DFT results

Crystal; Symmetry; Method; V/N [Å^3/atom]
As1 Rh1 Sr1; P213; r2SCAN+rVV10; 22.9
Mo2 Ti3; I4/mmm; r²SCAN; 16.2